With r2SCAN molecular dynamics, we obtain for the recoil ejection of O from the surface of reconstructed clean m-HfO2(001) surface (O atom 1.59 Å below the topmost atom, with 3 O-Hf bonds to the surface, 12.32 eV recoil along the outward surface normal, 1.06 nm² cell, 0 K, single trajectory) a magnetization integrated over the atomic spheres of the O at 4.47 fs of 0.00 Bohr magnetons, a magnetization integrated over the atomic spheres of the O at 9.2 fs of 0.00 Bohr magnetons, a magnetization integrated over the atomic spheres of the O at 13.49 fs of 0.00 Bohr magnetons, a magnetization integrated over the atomic spheres of the O at 19.48 fs of 0.67 Bohr magnetons, a magnetization integrated over the atomic spheres of the O at 26.45 fs of 0.92 Bohr magnetons and a magnetization integrated over the atomic spheres of the O at 33.08 fs of 1.01 Bohr magnetons.